DFT results

Formula	Space group	Method	Remark	Energy of mixing from LiScTe2 and LiInTe2 in the Pnnm structure [meV/atom]
monoclinic In₃ScLi₄Te₈	C2/m, monoclinic	HISS+SOC	doubtful: it includes the strain energy of another functional's geometry	9.078